First-principles data

With scalar-relativistic LDA, we obtain for a neutral Sn atom interacting with a neutral Ba atom in vacuum (lowest-energy state found, with respect to the isolated atoms) (remark: not checked against measurements) a two-body interaction energy at 0.8 Å separation of 760.7 eV, a two-body interaction energy at 0.9 Å separation of 483.2 eV, a two-body interaction energy at 1 Å separation of 309.1 eV, a two-body interaction energy at 1.1 Å separation of 202.9 eV, a two-body interaction energy at 1.2 Å separation of 137.0 eV and a two-body interaction energy at 1.3 Å separation of 94.39 eV.
With r2SCAN meta-GGA, we obtain for C on Si's site next to interstitial H in α-quartz SiO2 (P3221) (charge -1, C1 symmetry, local vibrational mode: the highest of 6, mainly a stretch of C-H) a H→D isotope shift of the defect's harmonic vibrational frequency of -770.2 cm⁻¹, a ν(H)/ν(D) (harmonic, H → D at the defect) of 1.344 and a change in harmonic wavenumber when the defect's carbon-12 atom is replaced by carbon-13 of -11.1 cm⁻¹.
Calculations on an O atom (bonded to 1 In, 1 Ga and 1 Zn; 3.49 Å from the defect) at an O vacancy holding one H (charge -1; as H on metal; the missing O was bonded to 2 In, 1 Ga and 1 Zn; nearest metals In at 1.9 Å, Ga at 1.9 Å, Zn at 2.0 Å, In at 2.7 Å and Ga at 3.6 Å) in amorphous InGaZnO4 (cooled at 270 K/ps) with r2SCAN meta-GGA (remark: such values missed their lab check; a learned potential made the glass; it may ionize in a larger cell; metals trap two of the electrons, and in HSE06 such forms are almost never as stable as charge +1) yield an electric quadrupole coupling constant C_Q of the O-17 nucleus of 5.57 MHz and an EFG tensor asymmetry of 0.20.
Calculations on interstitial Ru diffusion in polar orthorhombic hafnium oxide (No. 29) (path: the lowest for long-range travel along one line, charge +1) with HSE06 hybrid DFT (remark: a rival form or path lies close; the supercell may bias an open shell's anisotropy; not checked against measurements) yield a dE_m/dε for in-plane biaxial strain, (001) plane (ε > 0 in tension) of -65 meV/% and a strain coefficient of the migration energy under uniaxial tension along [100] of -22 meV/%.
Experimentally, Si (Fd-3m) has a defect level below the conduction band of 0.07 eV (single crystal, for Re, acceptor, DLTS). Calculations on Re on Si's site in diamond cubic Si (Fd-3m) (net spin 1 μB at charge 0 and 0 μB at charge -1) with DD-r²SCAN yield an ε(0/-) − Ev of 0.44 eV and an Ec − ε(0/-) of 0.71 eV.
Calculations on an ordered monolayer of the carboxylic acid C5H10O2 (R-COOH → RCOO* + H*, R = butyl, H* on a surface anion) on bare (0001)-oriented α-Al2O3 substrate (5.11 molecules/nm², 1 per cell) with BEEF-vdW on rev-vdW-DF2 geometries (remark: this kind of calculation missed its lab check; such changes were mostly too negative) yield a Φ_coated − Φ_uncoated (step in E_vac at zero band bending) of -0.24 eV.
With optB88-vdW//rev-vdW-DF2, we obtain for the reaction RuO(dmbd)* → Ru(dmbd)* + O* on Ru(0001) (dmbd: 2,3-dimethylbutadiene) (remark: this method puts whole depositions too far uphill) a ΔE_rxn (species adsorbed separately) of -0.59 eV.
Calculations on the second intermediate in the aqueous cleavage of the Si-O bond of Si(OSiH3)(OH)2-OSiH3 (a cluster model of SiO2) by water (helped by H3PO4) (3 further explicit waters, etchant at 1 mol/L, associative path; at this point: adduct) with B3LYP-D4/C-PCM yield a Si(central)–O(leaving) bond length of 1.794 Å.
With rev-vdW-DF2, we obtain for cyclo[CH2CH2CH2CH2CH2CH2]* on Mo(110) an intramolecular C–C bond length of the adsorbed species of 1.53 Å.
With DFT (PBEsol), we obtain for W_2 cluster adsorbed on Rh(111) (energetically preferred flat adsorption geometry) a minimum intra-cluster W-W bond length of 2.64 Å, a shortest adsorbate–Rh(surface) distance of 2.27 Å, a sum of the Bader charges of the cluster atoms of 1.13 e, a sum of the Hirshfeld spin moments of the cluster atoms of 0.0 μ_B and an adhesion energy relative to the free cluster frozen in its supported geometry (positive = bound) of 11.01 eV.
Calculations on the gas-phase dissociative ionization e⁻ + CoBr → Co + Br⁺ + 2 e⁻ with B2GP-PLYP-D3(BJ)//ωB97X-D3(BJ) (remark: not checked against measurements; the double hybrid and the other functionals disagree; includes a large, rough spin-orbit shift; spin-contaminated; an electronic state is unsure) yield a reaction threshold energy from thermochemistry at 0 K of 14.35 eV.
Calculations on tetragonal Ga5Ni (No. 140) (DFT-r2SCAN optimised crystal structure) with r2SCAN meta-GGA yield a ⟨vF⟩ of 9.57 ×10⁵ m/s.
Calculations on C_i defect in an MIM stack, Ru(0001)/a-HfO2/Ru(0001) (d = 1.0 Å from the electrode's outermost plane, interface 1, 10.5×10¹³ cm^-2) with LAK (remark: one site in one model) yield a ΔN_Bader of the electrode due to the defect (positive for electrons gained) of -0.76 and a Bader charge of the C atom of -0.89 e.
With DFT (PBEsol), we obtain for Ti_i in hexagonal gallium nitride (in the lowest-energy configuration along its migration path) (remark: not checked against measurements) a trace of the relaxation volume tensor for q = +2, EF at the VBM of 14.9 Å^3 and a ΔV_rel (q = +2, EF = EC) of 26.1 Å^3.